Sr3Ir2Ge4 (space group C2/m, #12) by r2SCAN → Ir 5d orbital occupancy per atom 8.3, DOS-weighted average of E − EF over occupied Ir 5d states -2.42 eV, Ge 4s orbital occupancy per atom 1.5, DOS-weighted average of E − EF over occupied Ge 4s states -8.66 eV, Ge 4p orbital occupancy per atom 3.1, DOS-weighted average of E − EF over occupied Ge 4p states -2.77 eV
MgPd4Sn (space group C2/m) by r2SCAN → density of states at the Fermi level with spin-orbit coupling 0.37 per eV per atom
Li3MnTi2S6 (space group C2/m, #12) by r2SCAN → formation energy -1.50 eV/atom
La3Th2UN6 (space group C2/m, #12) by r2SCAN → PDOS(EF) of nitrogen 2p orbitals per eV per atom of N 0.026
Cs2RbHgF6 (space group Fm-3m, #225) by r2SCAN → density of states at the Fermi level with spin-orbit coupling 0.65 per eV per atom
Ag6GeF12 (space group R-3, #148) by r2SCAN → Fermi-level density of states 0.41 per eV per atom
Ag2Te (silver telluride) (space group Pmmn, #59) by r2SCAN → Ag 4d orbital occupancy per atom 9.9, DOS-weighted average of E − EF over occupied Ag 4d states -4.67 eV, Te 5s orbital occupancy per atom 1.9, DOS-weighted average of E − EF over occupied Te 5s states -11.90 eV, Te 5p orbital occupancy per atom 4.8, DOS-weighted average of E − EF over occupied Te 5p states -3.34 eV
K3Au5In (space group Imma) by r2SCAN → K 3p orbital occupancy per atom 6.0, DOS-weighted average of E − EF over occupied K 3p states -15.05 eV, Au 5d orbital occupancy per atom 9.8, DOS-weighted average of E − EF over occupied Au 5d states -4.18 eV, In 5s orbital occupancy per atom 1.3, DOS-weighted average of E − EF over occupied In 5s states -5.39 eV
TlInAs2O7 (space group P-1, #2) by r2SCAN → formation energy -1.46 eV/atom
CrGeOS (space group Amm2, #38) by r²SCAN+rVV10 → nearest-neighbour Ge–O distance 2.03 Å, nearest-neighbour Cr–O distance 2.05 Å, nearest-neighbour Cr–S distance 2.44 Å
ordered Mg0.5Zn0.5Se (space group Pnma, #62) by r²SCAN+rVV10 → size of the Zn NMR quadrupolar coupling CQ 6.68 MHz, highest Zn NQR frequency 1.81 MHz
LaRh2Pd3 (space group Cmmm, #65) by r2SCAN → mean Bader charge on lanthanum atoms 1.69 e, mean Bader charge on rhodium atoms -0.30 e, mean Bader charge on palladium atoms -0.36 e